First-principles data

Mg$_{0.875}$Ni$_{0.125}$MoO$_{4}$ (P2/c), configurationally random alloy | r2SCAN+U | formation energy -2.32 eV per atom
V$_{3}$Ge$_{0.75}$As$_{0.25}$ (Pm$\bar{3}$n), configurationally random alloy | r2SCAN | formation energy -0.42 eV per atom